With r²SCAN, we obtain for an O atom (bonded to 2 In and 2 Zn at 1.97 to 2.16 Å) in amorphous InGaZnO4 (cooled at 3 K/ps) (defect-free, quenched sample 4) (remark: such values missed their lab check; a learned potential made the glass) a C_Q(¹⁷O) of -1.45 MHz and an asymmetry parameter η of the electric field gradient tensor of 0.13.